## In-Ga-Zn oxide (amorphous, 3:2:1 metal atomic ratio), Zn atom (bonded to 4 O; 3.82 Å from the defect) at an O vacancy (charge 0; the missing O was bonded to 1 In, 1 Ga and 1 Zn; nearest metals Zn at 1.5 Å, Ga at 1.7 Å, In at 2.5 Å, In at 3.1 Å and Ga at 3.4 Å)
LAK on r2SCAN geometries results
remark: such values missed their lab check; a learned potential made the glass
nuclear quadrupole coupling constant C_Q of ⁶⁷Zn: -23.1 MHz

## RuCl(CO)3(a) → Ru(CO)3(a) + Cl(a) on RuAl(110)-Al/Ru
rev-vdW-DF2 results
remark: this method puts whole depositions too far uphill
energy of reaction with all species adsorbed separately: 0.15 eV

## HfC (Fm-3m), Nb_{i} center
PBEsol on r2SCAN geometries results
remark: not checked against measurements
solution energy of Nb relative to bulk Nb: 9.96 eV

## reaction 19/2 ScSi(s) + Sc(MeCp)3(g) → 21/2 ScH2(s) + 19/2 SiC(s) + 17/2 C(s)
rev-vdW-DF2 results
remark: this method missed its lab check, putting depositions too far uphill
ΔE_rxn (electronic): -9.95 eV
ΔG at 200 °C with each gas at 1 bar: -9.19 eV
ΔG at 300 °C with each gas at 1 bar: -8.62 eV
ΔG at 400 °C with each gas at 1 bar: -8.05 eV